First-principles data

| formula | method | remark | segregation energy relative to the most stable site in bulk Cu (negative = favourable) [eV] |
|---|---|---|---|
| diffusion of N along the fcc Cu Σ5 (210)[001] symmetric tilt GB | DFT (PBEsol) | the same calculation in r2SCAN missed its lab check | -0.75 |